DFT results

| compound | system | theory | remark | decadic logarithm of the molecular desorption rate constant in s⁻¹ at 150 °C | decadic logarithm of the molecular desorption rate constant in s⁻¹ at 250 °C |
|---|---|---|---|---|---|
| amorphous SiO2 with 4.1 OH per nm² | HfI4 adsorbed on a full inhibitor layer of trimethoxy(propyl)silane (bound by Si(nPr)(OMe)3 + H* → SiC5H13O2* + CH4O; 2.8 per nm²), 1.45 nm² cell | transition-state theory on optB88-vdW//r²SCAN+rVV10 | not checked against measurements; one patch of a glass that a learned potential made; the slab has a lower form; with estimated vibrations | 11.1 | 12.4 |